First-principles data

* bare Cu(111), reaction C3H7Cl2Si* + H2O → C3H8Cl2Si + OH* at a full inhibitor layer of trichloro(propyl)silane (bound by Si(nPr)Cl3 → SiC3H7Cl2* + Cl*; 2.0 per nm²), 1.48 nm² cell, gas at 10 Pa: transition-state theory on rev-vdW-DF2//r²SCAN+rVV10 (remark: r2SCAN+rVV10 missed its lab check on layers' densities and losses; includes a rearrangement of the surface) log10 of net reaction events per site per second at 150 °C, disregarding competing reactions -9.0, log10 of net reaction events per site per second at 250 °C, disregarding competing reactions -7.1, log10 of net reaction events per site per second at 350 °C, disregarding competing reactions -5.8, log10 of net reaction events per site per second at 450 °C, disregarding competing reactions -4.8
* removal of one hydrogen atom from an isolated InH₃(C₂H₄) molecule to leave InH₂(C₂H₄): CCSD(T)//ωB97X-D3(BJ) (remark: not checked against measurements) energy required to break the bond at T = 0 K 3.03 eV
* gas-phase dissociative ionization e⁻ + TiCp(OMe) → TiCp⁺ + OCH3 + 2 e⁻: PBE0-D3(BJ)//ωB97X-D3(BJ) (remark: not checked against measurements) Eth (thermochemical, 0 K) 10.33 eV
* the sixth transition state in the aqueous cleavage of the Si-N bond of SiF3-N(SiH3)2 (a cluster model of silicon nitride) by NH2O⁻, 3 further explicit waters, etchant at 1 mol/L, associative path; at this point: Si-N breaks: B3LYP-D4/C-PCM length of the Si–N bond to the leaving group 2.439 Å, magnitude of the unstable-mode frequency 99 cm⁻¹
* MgO (space group Fm-3m), Sn on Mg's site, charge +2, atom: Mg with 6 O at 2.04 to 2.16 Å, 3.1 Å from the defect: DFT-r2SCAN ground-state partial charge on magnesium from Bader analysis 1.67 e, change in Mg Bader charge relative to the perfect crystal 0.00 e
* SiH2(NEt2)2 adsorbed on a free monolayer of MoS2, with one top S in 16 missing, molecularly adsorbed at 0.72 per nm²: RPBE-D3//r²SCAN+rVV10 (remark: not checked against measurements; the gap nearly closes, so it's sensitive to the cell and method) electronic adsorption energy ΔE_ads, exothermic negative -0.83 eV
* amorphous In-Ga-Zn-O (In:Ga:Zn = 1:1:2), O atom (neighbours Ga at 1.80 Å (which has 4 O), Ga at 2.06 Å (6 O), In at 2.11 Å (5 O); 3.51 Å from the defect) at an O vacancy (charge 0; the missing O was bonded to 1 In, 1 Ga and 2 Zn; nearest metals Zn at 1.6 Å, Zn at 1.7 Å, In at 2.1 Å, Ga at 2.9 Å and Ga at 3.7 Å): LAK on r²SCAN geometries (remark: such values missed their lab check; a learned potential made the glass; includes a lasting rearrangement of the glass) C_Q(¹⁷O) 3.79 MHz, EFG asymmetry parameter η 0.84
* rock-salt AlN doped with 29.2 at.% Sc (cation basis), fully relaxed Al₃₄Sc₁₄N₄₈ supercell, one special quasi-random structure: r²SCAN+rVV10 (remark: this method missed its lab check) energy difference from the wurtzite phase, E − E_wurtzite 127.6 meV per formula unit
* aqueous cleavage of the Si-O bond of Si-OH at a corner of the cube Si8O12, whose other corners bear H (a cluster model of SiO2) by HF2⁻, associative pathway, 3 additional explicit waters, etchant concentration 1 mol/L: LC-ωPBE-D3(BJ)/SMD//B3LYP-D4 (remark: this method missed its lab check) Gibbs free energy barrier at 25 °C (largest rise from the reactants or any preceding minimum) 63.3 kJ mol⁻¹, log10(k_Eyring/s⁻¹) per bond at 25 °C with 1 mol/L etchant 1.7
* reduced-density amorphous InGaZnO₄ (ρ = 5.24 g cm⁻³), Ga atom (neighbours O at 1.92, 1.94 and 1.96 Å; nearest metal Zn at 3.09 Å; 1.81 Å from the defect) with the most spin in its sphere at an O vacancy holding one H (charge 0; as H on metal; the missing O was bonded to 2 Ga and 1 Zn; nearest metals Ga at 1.8 Å, Ga at 2.0 Å, Zn at 2.3 Å, In at 3.4 Å and In at 3.9 Å): HSE06 on r²SCAN geometries (remark: not checked against measurements; a learned potential made the glass; it may ionize in a larger cell; this method's Ga and In couplings were 30 to 70% too small in two measured radicals; the isotropic part lacks core polarization; this form is never the stable one in HSE06) isotropic component of the ⁶⁹Ga hyperfine coupling tensor 4183 MHz, principal hyperfine parameter Aii(⁶⁹Ga), smallest by absolute value 4114 MHz, ⁶⁹Ga hyperfine coupling Ayy (intermediate-magnitude principal value) 4117 MHz, principal value of A(⁶⁹Ga) with the largest magnitude 4317 MHz
* F-adsorbed Ru(0001) (θ = 5.3 F/nm², initially adsorbate-free surface), removal of one surface atom as RuF4(g), surface area of 0.76 nm² per cell: r²SCAN+rVV10 (remark: not checked against measurements; an upper bound) lowest removal energy found among the sites, with any ligands supplied by the surface 7.29 eV
* β-Si₃N₄(0001) with surface group densities of 6.0 nm⁻² for NH₂ and 6.0 nm⁻² for NH, etch step (*N)2(*NH)Si(SH) + H2O(g) → (*N)2Si(OH)(SH)···*NH2 (H2O adding across the Si-N back bond (to *NH)), simulation cell of 1.50 nm²: RPBE//r²SCAN+rVV10 (remark: not checked against measurements) pre-reaction adsorption energy (negative = favorable) -0.12 eV, product energy minus the sum of the isolated reactant energies 1.44 eV
* reaction SiOFBr(g) + e⁻ → SiFBr⁺(g) + O(g) + 2e⁻: B2GP-PLYP-D3(BJ)//ωB97X-D3(BJ) (remark: not checked against measurements) Eth (thermochemical, 0 K) 15.15 eV
* gas-phase oxygen transfer MoCp2 + N2O → MoOCp2 + N2: PW6B95-D3(BJ)//ωB97X-D3(BJ) (remark: the same calculation in ωB97M-V missed its lab check on activation energies) transition-state enthalpy relative to the separated reactants at 298 K for the triplet pathway 8.9 kJ mol⁻¹
* α-Al₂O₃, substitutional Mg impurity at the Al site, charge state -1, free-carrier scattering neglected, defect concentration 1 × 10²⁰ cm⁻³, directionally averaged: PBEsol (partly with r²SCAN force constants) + T-matrix and Boltzmann transport (remark: the same calculation in r2SCAN missed its lab check on dopants that give free carriers; the defect's scattering is probably a little low) phonon heat conductivity at a temperature of 200 K 66.4 W/(m K), phonon heat conductivity at a temperature of 400 K 24.4 W/(m K), phonon heat conductivity at a temperature of 600 K 15.5 W/(m K)
* BaTiO₃(001) thin-film capacitor (polar tetragonal P4mm phase) with Ru-terminated RuAl(001) electrodes at zero bias (short circuit), 16 cation planes thick, ending in TiO2 below and BaO above, CsCl-type RuAl strained to fit the film, abrupt single-domain model, at the bottom electrode: r²SCAN+rVV10 (remark: this method missed its lab check; the electrode is strained by up to 5.9%; carriers spilled into the film in r2SCAN+rVV10, so barriers and fields reflect a pinned band edge, not the interface; includes any change in the interface's bonding) ferroelectric modulation of the electron barrier height (polarisation away from minus towards the electrode) 0.63 eV, electron barrier for polarization away from the electrode minus that for polarization toward it, with the difference scaled to a thick film 0.80 eV, screening length λ_eff 0.104 Å